Task: estimate the MACE-MPA-0+D3(BJ) (machine-learned potential) result for C8H8BrNO2 (P2_1, monoclinic) (at 1 GPa) (remark: doubtful: it relaxed to a cell whose proportions differ from the given one's by over 8%; without LO-TO splitting).
Answer: highest zone-center phonon 3493 cm⁻¹

Task: estimate the DFT (r2SCAN) result for ZrGa12 (Fm-3m, cubic) (remark: without LO-TO splitting).
Answer: highest zone-center phonon 322 cm⁻¹

Task: estimate the DFT (PBEsol) result for ScPtAu7 (Imm2, orthorhombic) (remark: without LO-TO splitting).
Answer: highest zone-center phonon 222 cm⁻¹

Task: estimate the DFT (PBEsol) result for CrFe5Cu2 (I4/mmm) (remark: doubtful; without LO-TO splitting).
Answer: highest zone-center phonon 283 cm⁻¹

Q: What does EAM (force field) give for Mo7Pt (P4/mmm, tetragonal) (remark: without LO-TO splitting)?
A: The highest zone-center phonon is 278 cm⁻¹.

Task: estimate the PET-MAD-S 1.6 (machine-learned potential) result for ordered GeSe0.25Te0.75 (Cm, monoclinic) (remark: without LO-TO splitting).
Answer: highest zone-center phonon 186 cm⁻¹

Q: What does PET-OMat-S (machine-learned potential) give for Ba2CoHgO4 (P2/m, monoclinic) (remark: without LO-TO splitting)?
A: The highest zone-center phonon is 727 cm⁻¹.

Q: What does HSE06+D3(BJ) give for C4H8N10O8 (P-1, triclinic) (remark: without LO-TO splitting)?
A: The highest zone-center phonon is 3464 cm⁻¹.